Computed values

## AuHf₂Ni₂ [P4/mbm]
HSE06 results
computed band gap: 0.0 eV

## BaCaSn [Pnma]
HSE06 results
computed band gap: 0.6 eV